Simulation summary

## baddeleyite (zirconium oxide), Ga–La defect pair (Ga(Zr)–La(Zr))
HSE06 hybrid DFT results
net spin moment (charge -2): 0 μB

## BiO4Y in P2/c, monoclinic, Mg substituting for Y
r2SCAN with HSE06 band edges results
remark: further charges may be stable
transition level above valence band (+3/+2): 1.05 eV
transition level below conduction band (+3/+2): 1.11 eV
transition level above valence band (+2/-1): 1.11 eV
transition level below conduction band (+2/-1): 1.05 eV